## beta-silicon nitride, O_N–O_i center, q = -1, point group Cs
DFT-r2SCAN results
remark: the structure may be metastable in r2SCAN
mean distance from O to 2 Si neighbours (for the defect's O with the longer distance to its nearest Si): 1.644 Å
bond length O-Si (the shortest at the defect): 1.601 Å
net spin moment: 0 μB

## diamond cubic silicon [#227], B_Si–O_i center, -1 charge state, slightly distorted from Cs to C1 symmetry
DFT-r2SCAN results
mean distance from O to 2 Si neighbours (for the defect's O, 64-site cell, one k-point): 1.611 Å
mean distance from B to 4 Si neighbours (for the defect's B, 64-site cell, one k-point): 2.068 Å
net spin moment: 0 μB

## 4H-SiC [P63mc], Cl on C's site next to interstitial O, 4H polytype, charge -1, Cs symmetry
DFT-r2SCAN results
remark: further local modes may be missing
mean distance from O to 2 Si neighbours (for the defect's O): 1.697 Å
net spin moment: 0 μB